Simulation summary

Formula	Space group	System	Functional	Remark	Result
HfTaSe2Te2	P-3m1	-	WC	-	DOS within ~0.2 eV of EF 0.466 states/eV per atom
BaPdSiGe2	I4mm, no. 107	+3% (100) biaxial strain, out-of-plane dimension fixed	DFT-PBEsol	-	DOS within ~0.2 eV of EF 0.397 states/eV per atom; strain energy 20.30 meV/atom; average in-plane normal stress (+ tensile, − compressive) 4.859 GPa
HfPt5	Cmmm, no. 65	-	HSEsol	-	DOS within ~0.2 eV of EF 0.494 states/eV per atom
Mo5Al	Cmmm	on the lattice of Nb5Al	HISS	-	DOS within ~0.2 eV of EF 0.688 states/eV per atom
dilithium peroxide	P42/mmc, no. 131	-	DFT (LDA)	-	DOS within ~0.2 eV of EF 0.437 states/eV per atom
Ti6AlSb2	P-62m, no. 189	-	DFT-PBEsol	-	DOS within ~0.2 eV of EF 0.474 states/eV per atom; polycrystalline shear modulus in the Voigt-Reuss-Hill approximation 54.28 GPa; Young's modulus (Voigt–Reuss–Hill average) 141.5 GPa; c11 204.8 GPa; c12 95.39 GPa; c13 91.57 GPa
MAX-phase V2GaC	-	+3.6% [11-20] uniaxial strain, lateral dimensions fixed	DFT (LDA)	-	DOS within ~0.2 eV of EF 0.564 states/eV per atom; strain energy 16.10 meV/atom; uniaxial stress (tension positive) 12.19 GPa
Ti2CuPtGa2	P-6m2	-	DFT-r2SCAN	-	DOS within ~0.2 eV of EF 0.747 states/eV per atom; direction-averaged Drude plasma frequency 4.581 eV; in-plane Drude plasma frequency 3.198 eV; c-axis Drude plasma frequency 6.520 eV; direction-averaged ρλ 9.429 10⁻¹⁶ Ω m²; resistivity–mean free path product in the basal plane 18.89 10⁻¹⁶ Ω m²
InGa2N2As	P3m1, no. 156	P = 10 GPa	DFT-HSE06	-	DOS within ~0.2 eV of EF 0.065 states/eV per atom
Sr2Ir2GaGe	P4mm	-	DFT-PBEsol	-	DOS within ~0.2 eV of EF 0.511 states/eV per atom
TiSn2Te6	P-31m, no. 162	-	DFT (LDA)	doubtful	DOS within ~0.2 eV of EF 0.953 states/eV per atom
Pt5Pd	Cmmm	+1.5% shear strain between [001] and [100]	r2SCAN+D3(BJ)	-	DOS within ~0.2 eV of EF 1.672 states/eV per atom; strain energy 0.754 meV/atom; shear stress τ 1.125 GPa
Lu4N3	I4/mmm, no. 139	-	DFT-r2SCAN	-	DOS within ~0.2 eV of EF 0.276 states/eV per atom
SrZn2Al2	I4/mmm, no. 139	-	DFT-HSE06	-	DOS within ~0.2 eV of EF 0.297 states/eV per atom
Ca3Mg3Ga2	P-62m, no. 189	-	r2SCAN+D3(BJ)	-	DOS within ~0.2 eV of EF 0.485 states/eV per atom
HfTi2Cu3	P-3m1, no. 164	-	r2SCAN+D3(BJ)	-	DOS within ~0.2 eV of EF 0.600 states/eV per atom; spin polarisation in the vicinity of the Fermi level 7.27 %; largest single-site spin moment (m_max) 0.889 Bohr magnetons